First-principles data

At the r2SCAN+rVV10 level, CdF2(110) (fluorite type) covered by Ir(001) shows an equilibrium interfacial distance d0 of 2.11 Å.
At the r2SCAN+rVV10 level, Sb(0001) on CaTiO3(001) (orthorhombic perovskite structure) shows an equilibrium interfacial distance d0 of 2.74 Å.
According to r2SCAN+rVV10, CuAu(101) on Sc2Si2O7(111) (thortveitite structure) has an equilibrium interfacial distance d0 of 2.10 Å.
According to r2SCAN+rVV10, Au(111) on AlF3(10−10) (rhombohedral trifluoride structure) has an equilibrium interfacial distance d0 of 2.84 Å.
At the r2SCAN+rVV10 level, Nb2O5(110) (B-type pentoxide type) covered by CuPd(110) shows an equilibrium interfacial distance d0 of 2.00 Å.
At the r2SCAN+rVV10 level, La2SiO5(−101) (X1 oxyorthosilicate type) covered by Ag(001) shows an equilibrium interfacial distance d0 of 2.04 Å.
According to r2SCAN+rVV10, AlF3(10−10) (rhombohedral trifluoride type) covered by Ru(0001) has an equilibrium interfacial distance d0 of 2.98 Å.
According to r2SCAN+rVV10, V2O5(001) (shcherbinaite type) covered by Cu(111) has an equilibrium interfacial distance d0 of 1.35 Å.
At the r2SCAN+rVV10 level, LaInO3(100) (orthorhombic perovskite type) covered by Pt(001) shows an equilibrium interfacial distance d0 of 1.88 Å.
According to r2SCAN+rVV10, SrHfO3(001) (orthorhombic perovskite type) covered by NiAl(110) has an equilibrium interfacial distance d0 of 2.05 Å.
According to r2SCAN+rVV10, HfO2(100) (polar orthorhombic hafnia structure) covered by Pt(111) has an equilibrium interfacial distance d0 of 1.79 Å.
According to r2SCAN+rVV10, In(101) on MgTiO3(0001) (ilmenite structure) has an equilibrium interfacial distance d0 of 2.50 Å.
According to r2SCAN+rVV10, WO3(−101) (monoclinic tungsten trioxide type) covered by Ni(111) has an equilibrium interfacial distance d0 of 1.33 Å.
According to r2SCAN+rVV10, Ga2O3(100) (β-gallia structure) covered by Tl(0001) has an equilibrium interfacial distance d0 of 2.94 Å.